NbNi2 (Cmcm), (100) surface, 7.8 Å film by DFT-r2SCAN => electron work function 5.13 eV
Sn$_2$AsTe (R$\bar{3}$m), (11$\bar{2}$0) facet, 8.4 Å thick layer by v2-sregTM => electron work function 4.70 eV
SrCuIn$_3$ (I4mm), (100) facet, 4.5 Å thick layer by r²SCAN+SOC => electron work function 3.57 eV
NbIr (P2$_1$/m), (001) facet, 19.5 Å thick layer by DFT-PBEsol => electron work function 4.07 eV